DFT results

- a-Si–Al–O–N (22.7 at.% Si, 17.2 at.% Al, 37.9 at.% O and 22.2 at.% N): r²SCAN (remark: a learned potential made the glass) static dielectric constant 7.366
- a-Si–Ca–B–O–N (26.4 at.% Si, 9.5 at.% Ca, 7.3 at.% B, 23.8 at.% O and 32.9 at.% N): r²SCAN (remark: a learned potential made the glass) static dielectric constant 9.215
- a-GeSiTe (atomic ratio Ge:Si:Te = 26:34:40): r²SCAN (remark: a learned potential made the glass) static dielectric constant 17.605
- a-Hf₁₂.₂La₁₁.₁Al₁₀.₇Si₃O₆₃: r²SCAN (remark: a learned potential made the glass) static dielectric constant 16.922
- a-Si:H (65 at.% Si and 35 at.% H, 1.953 g/cc): r²SCAN (remark: a learned potential made the glass) static dielectric constant 10.294
- amorphous Si43Te32S25: r²SCAN (remark: a learned potential made the glass) static dielectric constant 8.629
- a-La₂₅.₆Zr₁₂O₆₂.₄: r²SCAN (remark: a learned potential made the glass) static dielectric constant 24.466
- a-Ge₁₉.₃Si₁₄O₆₆.₇: r²SCAN (remark: a learned potential made the glass) static dielectric constant 4.783
- amorphous Al50La50 oxide: r²SCAN (remark: a learned potential made the glass) static dielectric constant 17.305
- a-Ta₁₆.₈Hf₆.₈Nb₅.₉O₇₀.₅: r²SCAN (remark: a learned potential made the glass) static dielectric constant 21.196
- amorphous Zr52La48 oxide: r²SCAN (remark: a learned potential made the glass) static dielectric constant 24.500
- amorphous Hf63La32Ta5 oxide: r²SCAN (remark: a learned potential made the glass) static dielectric constant 20.304
- a-GeSiSbTe (atomic ratio Ge:Si:Sb:Te = 28:6:7:59): r²SCAN (remark: a learned potential made the glass) static dielectric constant 26.518
- a-Ta₁₉.₃Zr₆Ti₄.₈O₆₉.₉: r²SCAN (remark: a learned potential made the glass) static dielectric constant 21.668
- amorphous Hf51Sc32La17 oxide: r²SCAN (remark: a learned potential made the glass) static dielectric constant 20.859
- a-Hf₁₉.₂La₁₇O₆₃.₈: r²SCAN (remark: a learned potential made the glass) static dielectric constant 20.730